| formula | space group | case | method | remark | result |
|---|---|---|---|---|---|
| hydrogenated amorphous silicon, with 10% H (modelled as H12Si108) | - | reaction Si-Si + HCl → Si-Cl + H-Si of one molecule with one Si-Si bond, at one 2.37 Å bond picked as typical, with the attacked Si bonded to 4 Si, and the leaving Si to 4 Si at angles of 90°, 96° and 116° to the bond, in the product | r²SCAN+rVV10 | a learned potential made the glass; the molecule splits at another bond first | r(Si_attacked···Si_leaving) 3.86 Å; distance between the attacked Si and the Cl of the molecule 2.13 Å; interatomic distance between the reacting molecule's Cl and the migrating H 4.18 Å; r(leaving Si···transferred H) 1.50 Å |
| Ge(110), with one H on each top Ge atom, after adsorbing 26.5 O per nm² | - | removal of one surface atom as Ge(g), 1.36 nm² cell | r²SCAN+rVV10 | not checked against measurements; a rebuilt layer, which a real surface needn't reach; an upper bound | ΔE_rem (minimum over sites found, any ligands supplied by the surface) 4.46 eV |
| bare AlN(10-10) | - | surface Al atom (bonded to 3 N, and to N of the adsorbate; 0.1 Å above the adsorbate-free surface's top heavy atom; one of 3 alike) beside reacted Hf(NEtMe)4 (split into C9H24HfN3 (on Al and N) and C3H8N (on Al)), coverage 0.59 per nm² | PBEsol ΔSCF on r²SCAN+rVV10 geometries | its lab check passed, but had no case like this; other products may be lower | XPS chemical shift of Al 2p3/2 from the substrate component 0.39 eV |
| INT3 species formed when aqueous HF2⁻ cleaves the Si-N bond of the silicon nitride cluster model SiF3-NHSiH3 | - | 2 further explicit waters, etchant at 1 mol/L, associative path; at this point: adduct | B3LYP-D4/C-PCM | - | length of the Si–N bond to the leaving group 1.974 Å; d(Si–O) of the new bond 1.791 Å; angle between the newly bound group and the leaving group at the reaction center 89 ° |
| a-InGaO (In:Ga = 1:2) | - | O atom (bonded to 2 In and 1 Ga; 3.15 Å from the defect) at interstitial H (charge -1; as H on metal; nearest metals In at 1.8 Å, In at 2.0 Å, Ga at 2.7 Å, Ga at 2.9 Å and Ga at 3.0 Å) | HSE06 on r²SCAN geometries | such values missed their lab check; a learned potential made the glass; usually not the lowest form at this charge | ¹⁷O quadrupolar coupling constant C_Q 5.32 MHz |
| short-circuited Hf(0001)/wurtzite Zn0.67Mg0.33O(0001)/Hf(0001) capacitor | - | film 8 cation planes thick, ordered alloy, zigzag chains of the rarer cation, hcp Hf coherently strained to the film, one domain, plane 1 next to the interface the polarization points away from | r²SCAN+rVV10 | not checked against measurements; an interface reacted | cation ⟨q_Bader⟩ in cation layer 1 0.19 e; cation ⟨q_Bader⟩ in cation layer 2 1.40 e; cation ⟨q_Bader⟩ in cation layer 3 1.40 e; cation ⟨q_Bader⟩ in cation layer 4 1.41 e; cation ⟨q_Bader⟩ in cation layer 5 1.41 e; cation ⟨q_Bader⟩ in cation layer 6 1.41 e |
| otherwise H-covered 4H-SiC(000-1) with bilayer steps | - | reaction SiF4(g) → SiF3* + F* (dissociative adsorption; SiF3 goes to the Si atom and F to the C atom) at an atom of a step's edge and the lower terrace's nearest (bare Si and bare C), 2.62 nm² cell | RPBE//r²SCAN+rVV10 | not checked against measurements | energy of adsorption before reaction, with negative values for bound states 0.11 eV; energy of the product relative to the separated reactants 0.04 eV; E_rxn at the most stable site found (product vs. separated reactants) -1.49 eV |
| aqueous conversion of [Ce(C6H4NO2)(H2O)7]²⁺ (capped square antiprismatic, doublet, ligand bound by 1 carboxyl O and 1 ring N) to [Ce(C6H4NO2)(H2O)8]²⁺ (capped square antiprismatic, doublet, ligand bound by 1 carboxyl O) | - | balanced by liquid water; ligand, in any protonation state: picolinate | PBE0-D3(BJ)/SMD//B3LYP-D4 with no outer waters | not checked against measurements | standard Gibbs energy difference (products − reactants) at 25 °C 10.9 kJ/mol |
| SiGe:V (F-43m, N_V = 3.7×10²⁰ cm⁻³, 1.56% of Ge sites) | - | ordered alloy, periodically repeated neutral dopants, lattice constants fixed at the undoped r2SCAN values, no SOC | DFT-r2SCAN | the same calculation in HSE06 missed its lab check | m*h,opt 0.381 m₀; unscreened Drude plasma energy 1.15 eV |
| amorphous GeSe | - | reaction Ge-Ge + HF → Ge-F + H-Ge of one molecule with one Ge-Ge bond, at one 2.59 Å bond picked for a low transition state, with the attacked Ge bonded to 2 Se and 1 Ge, and the leaving Ge to 3 Se and 1 Ge at angles of 107°, 116° and 122° to the bond, with the molecule beside it, before it reacts | r²SCAN+rVV10 | a learned potential made the glass | Bader charge on the attacked Ge atom 0.60 e; Bader effective charge of the departing Ge atom 0.65 e; net Bader charge on the reacting molecule's F -0.81 e; AIM charge on the hydrogen atom being transferred 0.69 e |
| B migration along the Σ9 (221)[1-10] symmetrical tilt grain boundary in fcc Rh | - | - | DFT-r2SCAN | this method missed its lab check | energy penalty for substitutional occupancy by B relative to its most stable state there 1.14 eV; relative energy of interstitial B, referenced to the most stable B state there 0.00 eV |
| amorphous W50Si20N30 with one added Ir atom | - | initially placed in the largest voids and relaxed, averaged over sites | DFT-r2SCAN | not checked against measurements; a learned potential made the glass | E_sol vs. bulk Ir 0.43 eV |
| substitutional P at the Σ5(210)[001] symmetric tilt grain boundary in fcc Cu | - | 0.14 nm² of boundary per P atom, tensile test along the boundary normal at T = 0 K, in-plane lattice constants held fixed, 30-site bicrystal, shortest in-plane dimension 3.6 Å, boundary separation 12 Å | DFT-PBEsol | not checked against measurements; usually a few % past an instability | theoretical tensile strength (peak normal stress) 16.4 GPa |
| rutile O2Sn | - | tin-site nickel, spin magnetic moments of 3 and 2 μB in charge states -1 and -2, respectively | DFT-HSE06 | the spin is unsure; such energies were too low in their lab check | vertical emission energy for recombination of a conduction band electron with the defect in charge state -1 0.15 eV; vertical optical ionization energy, electron to the conduction band, initial charge state -2 1.60 eV; vertical emission energy for radiative hole capture at charge state -2 1.27 eV; vertical optical transition energy for hole ionization at q = -1 2.71 eV |
| hexagonal La2O3 | - | lanthanum-site carbon, spin magnetic moments of 1 and 0 μB in charge states -4 and -5, respectively | DD-r²SCAN | the same atoms are lower as another defect; an unsure charge correction; such values missed their lab check | vertical emission energy for recombination of a conduction band electron with the defect in charge state -4 0.10 eV; vertical optical ionization energy, electron to the conduction band, initial charge state -5 2.16 eV |
| ZrB2 | P6/mmm | Pt on Zr's site | PBEsol on r²SCAN geometries | not checked against measurements; may not be converged with the cell's size | Pt impurity formation energy, referenced to bulk Pt and bulk Zr 5.59 eV |